Computed values

According to PET-MAD-S 1.6 (machine-learned potential), BaWF6 in R-3m has a ΔHf of -3.16 eV atom⁻¹. At the SCAN level, LaAgGa₂Al in No. 44 (remark: doubtful: it includes the strain energy of another functional's geometry) shows a ΔHf of -0.60 eV atom⁻¹. According to AM05, Ge₂Si₃ in No. 194 has a ΔHf of 0.29 eV atom⁻¹. At the PBEsol level, ZrSn₂C₃ in No. 44 shows a ΔHf of 0.51 eV atom⁻¹. According to HSE06, Mg2V2Zr in I4/mmm (remark: not the ground state; doubtful) has a ΔHf of 0.37 eV atom⁻¹. According to PET-OMat-S (machine-learned potential), La₂TaNb₃Au₄ in No. 21 has a ΔHf of -0.17 eV atom⁻¹. At the r2SCAN level, Cr₄NiGaS₈ in No. 216 shows a ΔHf of -0.97 eV atom⁻¹. At the r²SCAN+rVV10 level, CuAlSn in F-43m shows a ΔHf of -0.05 eV atom⁻¹. According to HSE06, Sc₅AlN₆ in No. 47 (remark: doubtful: it includes the strain energy of another functional's geometry) has a ΔHf of -1.94 eV atom⁻¹. According to r²SCAN+rVV10, CaMg₅Se₆ in No. 8 (remark: doubtful: it includes the strain energy of another functional's geometry) has a ΔHf of -1.52 eV atom⁻¹. At the PBEsol level, In₂Ga₃AsP₄ in No. 44 shows a ΔHf of -0.29 eV atom⁻¹. According to HSE06, MnNi2CuN in P4/mmm (remark: not the ground state) has a ΔHf of -0.20 eV atom⁻¹. At the HSE06 level, Mg7Sn in P-6m2 (remark: doubtful: it includes the strain energy of another functional's geometry) shows a ΔHf of -0.04 eV atom⁻¹. At the LDA level, WTaGe₂Si₂ in No. 38 shows a ΔHf of -0.29 eV atom⁻¹. According to r2SCAN, In₇P₅As₂ in No. 160 has a ΔHf of -0.38 eV atom⁻¹. According to rVV10, Mo3S3SeTe2 in Cm has a ΔHf of -0.62 eV atom⁻¹. According to HSE06, MgSn₃ in No. 139 has a ΔHf of 0.05 eV atom⁻¹. At the PBEsol level, La₂Ba₂S₃OCl₂ in No. 6 shows a ΔHf of -2.30 eV atom⁻¹. At the r2SCAN level, Cs2Co4Se3S in Amm2 (remark: doubtful) shows a ΔHf of -0.65 eV atom⁻¹. According to PBEsol, Ti4TaV3C4 in R3m has a ΔHf of -0.57 eV atom⁻¹. According to vdW-DF-cx, Al₅PSb₄ in No. 82 has a ΔHf of -0.23 eV atom⁻¹. According to PBEsol, BaAg₂SiTe₂SSe in No. 8 has a ΔHf of -0.65 eV atom⁻¹. At the mBEEF level, TaNi₂P₂ in No. 164 shows a ΔHf of -0.57 eV atom⁻¹. At the r²SCAN+rVV10 level, TiNiGe in No. 189 shows a ΔHf of -0.69 eV atom⁻¹.